{"formula": "substitutional Cl impurity at a lattice site 3.7 Å beneath the (100) surface of Rh", "xc": "BEEF-vdW on rescaled rev-vdW-DF2 geometries", "remark": "the same calculation in rev-vdW-DF2 missed its lab check on pure metals", "substitution energy ΔE_sub (Cl source: HCl gas minus 0.5 H₂, Rh sink: solid Rh) [eV]": 3.47}
{"formula": "W_Sc in Al₃Sc(111) (Al/Sc-terminated, site depth 0.2 Å)", "xc": "RPBE on rescaled rev-vdW-DF2 geometries", "remark": "the same calculation in rev-vdW-DF2 missed its lab check on pure metals", "reaction energy ΔE for host + W(s) → W-substituted host + Sc(s) [eV]": 1.22, "E_segr from a like site at 4.9 Å depth to this site (negative if exothermic) [eV]": -0.69}
{"formula": "one Ga atom filling a single Ni vacancy 4.0 Å beneath the Ni/Si-terminated (111) facet of NiSi", "case": "c > a > b cell setting", "xc": "BEEF-vdW on rescaled rev-vdW-DF2 geometries", "remark": "the same calculation in rev-vdW-DF2 missed its lab check on pure metals", "formation energy of substitutional Ga on the Ni site relative to GaH₃(g) − 3/2 H₂(g) and ferromagnetic Ni(s) [eV]": 0.94}
{"formula": "one B atom filling a single Co vacancy 0.9 Å beneath the Co/Si-terminated (100) facet of CoSi", "case": "optimized geometry has B off its nominal site", "xc": "RPBE on rescaled rev-vdW-DF2 geometries", "remark": "the same calculation in rev-vdW-DF2 missed its lab check on pure metals; the clean slab may be magnetic", "formation energy of substitutional B on the Co site relative to BH₃(g) − 3/2 H₂(g) and ferromagnetic Co(s) [eV]": 1.53}
{"formula": "Mg in place of one Ti atom 2.2 Å below the Ti(0001) surface", "xc": "RPBE on rescaled rev-vdW-DF2 geometries", "remark": "the same calculation in rev-vdW-DF2 missed its lab check on pure metals; magnetic, but relaxed without spin", "reaction energy ΔE for host + Mg(s) → Mg-substituted host + Ti(s) [eV]": 0.69}
{"formula": "Si_Ru defect 4.3 Å beneath the Al-terminated (100) surface of RuAl", "xc": "rev-vdW-DF2", "remark": "this method missed its lab check on pure metals", "reaction energy ΔE for host + Si(s) → Si-substituted host + Ru(s) [eV]": 0.68}
{"formula": "Zn in place of one Si atom 0.6 Å below the Si-terminated C54-TiSi2(111) surface", "case": "axes a < b < c", "xc": "r²SCAN+rVV10 on rescaled rev-vdW-DF2 geometries", "remark": "the same calculation in rev-vdW-DF2 missed its lab check on pure metals; the clean surface is partly reconstructed", "reaction energy ΔE for host + Zn(s) → Zn-substituted host + Si(s) [eV]": 0.65, "E_segr from a like site at 4.4 Å depth to this site (negative if exothermic) [eV]": -0.21}
{"formula": "one Zn atom filling a single Al vacancy 2.1 Å beneath the Al/Ni-terminated (110) facet of NiAl", "xc": "BEEF-vdW on rescaled rev-vdW-DF2 geometries", "remark": "the same calculation in rev-vdW-DF2 missed its lab check on pure metals", "reaction energy ΔE for host + Zn(s) → Zn-substituted host + Al(s) [eV]": 0.89, "E_segr from a like site at 4.2 Å depth to this site (negative if exothermic) [eV]": 0.10}